PBE gives a Cu-for-Cr substitution in NbCrN (P4/nmm) (12.5% Cu-doped, under -1.2% (001) epitaxial strain) a lattice constant a of 2.986 Å, a lattice constant c of 7.457 Å, a mean distance from the doped site to its nearest neighbour of 2.273 Å and a change in volume per atom of 0.578 %.
PBEsol predicts that the (0001) face of Mo3TlTe3 (P6_3/m) (slab thickness = 9.2 Å) has an ionization energy of 4.52 eV.
optB88-vdW gives the (0001) surface of TaGe2 (P6222) (9.1 Å film) (remark: doubtful: it includes the strain energy of another functional's geometry) a surface energy of 1.76 J/m2.
PBEsol predicts that Fe2CoNi (Pmm2) has a density of states within about 0.4 eV of the Fermi level of 1.111 states/eV per atom, a spin polarisation near the Fermi level of -27.80 % and a largest spin moment on one atom of 2.509 μB.
PBEsol gives the (001) face of Co2AlBi (P2_1) (slab thickness = 10.0 Å) a work function of 3.95 eV.
PBEsol predicts that SrCd2PAs (P4mm) has a calculated widest gap near the Fermi level of 0.658 eV and a calculated gap between filled and empty levels of 0.658 eV.
PBE predicts that the (100) face of beta-GaAlO3 (slab thickness = 11.5 Å) (remark: doubtful: it includes the strain energy of another functional's geometry) has a surface energy of 0.54 J/m2.
PBEsol gives the neutral Ga vacancy (next to 1 As and 3 P) in Ga2PAs (R3m) (32-atom supercell) a mean outward shift of the defect site's first shell of neighbours of -0.189 Å and a largest shift of a host atom of 0.438 Å.
PBEsol predicts that the (11-20) surface of AlB2 (P6/mmm) (7.5 Å film) has a work function of 4.90 eV.
PBE0@PBE predicts that MgZn2Te3 (Imm2) has a calculated widest gap near the Fermi level of 3.168 eV and a calculated gap between filled and empty levels of 3.168 eV.
r2SCAN gives the (11-20) face of SnGe4SeTe4 (R3m) (slab thickness = 4.2 Å) an electron affinity of 3.96 eV.
r2SCAN+rVV10 predicts that SnGe4STe4 (R3m) has a lattice constant a of 4.154 Å and a lattice constant c of 53.76 Å.